Simulation summary

Zn3WN4 (I-42m) by PET-OMAD-S (machine-learned potential) → lowest optical-branch frequency at the BZ center (negative for an imaginary mode) 137.6 1/cm, average lattice thermal conductivity at 300 K 36.19 W m⁻¹ K⁻¹, phonon thermal conductivity perpendicular to the c-axis at 300 K 37.01 W m⁻¹ K⁻¹, κ_L along the c axis at 300 K 34.54 W m⁻¹ K⁻¹, orientation-averaged phonon thermal conductivity at 300 K for isotopically pure material 39.93 W m⁻¹ K⁻¹
NaCl-type LaP by r²SCAN → Hill shear modulus 47.72 GPa, modulus of elasticity (Hill average) 118.4 GPa, C11 168.3 GPa, C12 30.11 GPa, C44 37.10 GPa, maximum phonon frequency at Γ (simulation cell) 222.4 1/cm